cobalt on the Ni sublattice at the Σ3 (112)[1$\bar{1}$0] symmetric tilt grain boundary in NiAl with the CsCl structure, 1.24 solute atoms per nm²; PBEsol (remark: not checked against measurements; the solute's site lies off the boundary plane); E$_{seg}$ (best site, relative to the matching site in bulk NiAl, negative if bound) -0.02 eV